Computed values

Crystal & Symmetry & System & Functional & Remark & Result \\
\hline
AlZnZr2 & - & slab cut parallel to the (010) plane, roughly 8 angstroms thick, using the ordered phase's crystallographic axes, outermost aluminum atoms replaced by magnesium & DFT-PBEsol & - & density of states within about 0.2 eV of the Fermi level 1.277 states/eV per atom \\
W3V2Ta & No. 123 & neutral C_i center, relative to the pure elements, supercell of 24 atoms & DFT-PBEsol & - & defect formation energy -0.28 eV \\
RaRhF6 & R-3m & (11-20) surface, 7.6 Å film & DFT-HSE06 & - & calculated band gap 2.41 eV \\
WZnN2 & No. 194 & (11-20) facet, film 7.2 angstroms in thickness & r2SCAN+SOC & - & electron affinity 3.62 eV \\
Nb5Mo4 & I4/mmm & (101) surface, 12.1 Å film & DFT-r2SCAN & - & density of states within about 0.2 eV of the Fermi level 0.857 states/eV per atom \\
Au2K3RbSb2 & No. 6 & neutral Vac_Sb center (10-fold site), relative to the pure elements, supercell of 32 atoms & DFT-r2SCAN & doubtful: it includes the strain energy of another functional's geometry & defect formation energy 2.89 eV \\
Zn3Cd2STe4 & No. 160 & (11-20) facet, film 4.3 angstroms in thickness & DFT-HSE06 & - & calculated smallest direct gap 3.134 eV \\
Mn3P & No. 63 & (001) facet, film 5.2 angstroms in thickness & DFT-r2SCAN & not the ground state & surface energy 1.21 J/m² \\